First-principles data

## La₂Po₂O (Ibam)
r2SCAN meta-GGA results
calculated minimum direct energy gap: 0.88 eV

## YScSn intermetallic (I4/mmm)
DFT (PBEsol) results
bulk elastic modulus: 69 GPa

## alpha-PbO2 (Pbcn)
HSE06 hybrid DFT results
calculated electronic band gap: 0.29 eV
expt.: PbO2 (β, P42/mnm): optical gap = 1.7 eV

## Sr7BeMn16F48 (Cm)
HSE06 hybrid DFT results
volumetric mass density: 3.61 g/cc
E_hull (compound itself excluded from the hull): 50 meV per atom

## Y₂Hf₃N₆ (yttrium hafnium nitride) (C2/m), (110)-oriented surface
r2SCAN meta-GGA results
surface energy: 1.27 J m-2

## Hf₅Ge₃ (hafnium germanide) (P6₃/mcm)
r2SCAN meta-GGA results
V/N: 18.9 Å³/atom

## Cd₂Ti₄N₃ (cadmium titanium nitride) (P6₃mc)
r2SCAN meta-GGA results
magnetic moment per atom: 0.00 μB/atom

## H2SiCO (I212121)
r²SCAN+rVV10 results
magnetic moment per atom: 0.00 μB/atom